PBE+D3(BJ) predicts that S$_{\mathrm{Mo}}$[0] (site 2 of 2) in Mo2 Re1 S8 Ti1 (Pmm2) (pure-element reservoirs, 24-atom supercell) has a formation energy E$_f$ of 4.29 eV.
r²SCAN gives O substituting for N in V3GeN (Cmcm) (1 in 6) a substitutional energy of -0.84 eV.
GGA-PBEsol gives a neutral C interstitial in CoAgCu2 (Pmm2) (32-atom cell) a near-Fermi-level density of states (DOS, window half-width ≈ 0.4 eV) of 0.761 states/eV per atom, a spin polarisation near the Fermi level of -50.54 %, a M$_{tot}$ per cell of 9.706 μB and a max. atomic spin moment m$_s$ of 1.572 μB.
Stillinger-Weber (force field) gives Cd3HgSe4 (Pc) an atomic volume of 27.8 Å3/atom.
PET-MAD-S 1.6 (machine-learned potential) gives a neutral Co interstitial in fluorite-type CoSi2 (Fm-3m) (24-atom cell, Si-rich) a formation energy E$_f$ of 0.71 eV.
PBE+D3(BJ) predicts that the (100) surface of Li2GeO3 (Cmc21) (9.7 Å film) has a conduction band minimum below the vacuum level of 2.12 eV.
r²SCAN predicts that Sb substituting for Ge in wurtzite SiGe (P63mc) (1 in 18) (remark: doubtful: it includes the strain energy of another functional's geometry) has a substitutional energy of 1.20 eV.
r²SCAN gives C$_{\mathrm{i}}$[0] in Al7 Cu1 (P2/m) (Al-rich environment, 32 atoms per supercell) (remark: doubtful: it includes the strain energy of another functional's geometry) a formation energy E$_f$ of 1.35 eV.
GGA-PBEsol predicts that the Ge1 Mo1 Si3 W1(110) surface (P4mm) (film 6.8 angstroms in thickness) has a surface formation energy of 2.32 J/m^2.
r²SCAN predicts that As1 O12 Pb2 Sb3 (P312) has a harmonic average of the effective mass of holes over crystal directions of 0.673 m0.
DFT-LDA gives Ti4InC2Sb (P-6m2) a computed bandgap energy of 0.00 eV.
PBEsol+D3(BJ) gives V$_{\mathrm{As}}$[0] in cadmium metaarsenate (CdAs$_2$O$_6$) (P$\bar{3}$1m) (27 atoms per supercell) a M$_{tot}$ per cell of 5.002 μB and a max. atomic spin moment m$_s$ of 0.561 μB.
r²SCAN predicts that C1 In1 Nb1 Ti1 (P$\bar{6}$m2) has a near-Fermi-level density of states (DOS, window half-width ≈ 0.4 eV) of 0.369 states/eV per atom.
B3LYP gives V$_{\mathrm{Hg}}$[0] (site 1 of 3) in Hg3 Mg1 Te5 Zn1 (Imm2) (30 atoms per supercell) a M$_{tot}$ per cell of 0.001 μB and a max. atomic spin moment m$_s$ of 0.000 μB.
r²SCAN predicts that the C5 Hf1 Nb2 Ta2(010) surface (Cm) (film 8.9 angstroms in thickness) (remark: doubtful) has a near-Fermi-level density of states (DOS, window half-width ≈ 0.2 eV) of 0.295 states/eV per atom.
PET-MAD-S 1.6+D3(BJ) (machine-learned potential) predicts that C2 Ge1 Si3 (C2) has a compression modulus of 154 GPa.
PBE+D3(BJ) predicts that a 2D sheet of S1 Se1 W1 (P3m1) (1 ML) (remark: doubtful) has a conduction band minimum below the vacuum level of 3.94 eV.
GGA-PBEsol predicts that the Al1 As2 Ga1(11$\bar{2}$0) surface (P3m1) (film 12.0 angstroms in thickness) has a surface formation energy of 0.68 J/m^2.
SevenNet-l3i5 (machine-learned potential) gives RbKNiF6 (F-43m) a compression modulus of 19 GPa.
GGA-PBE gives C1 N2 Nb1 W2 (P3m1) a lattice parameter a of 2.925 Å and a cell length c of 8.625 Å.
GGA-PBEsol predicts that Na$_{\mathrm{Sr}}$ in cubic strontium fluoride (Fm$\bar{3}$m) (substitution level 1/8) has a M$_{tot}$ per cell of 0.999 μB and a max. atomic spin moment m$_s$ of 0.089 μB.
GGA-PBEsol predicts that the L10 iron platinum(110) surface (film 11.4 angstroms in thickness) has a max. atomic spin moment m$_s$ of 3.055 μB.
GGA-PBEsol predicts that Ge5 Si1 (Imm2) has an atomic volume of 22.4 Å3/atom.
PBE+D3(BJ) predicts that Zr2TiSSe5 (Cm) has an average interlayer spacing of 5.936 Å.